Crystal; Space group; Functional; Remark; Result
Rh₂MnZr₃; P4/mmm; r²SCAN; With all its spins parallel, the crystal lies 19 meV per spin above this order in r2SCAN, which is far more than in the model. So its spins don't follow the model, and none of these values can be relied on; mean spins with what they induce (Mn) 2.36 μB
Sn₃CaBa₄O₁₂; Im3̄m; r²SCAN; -; magnetic moment 0.10 μB per atom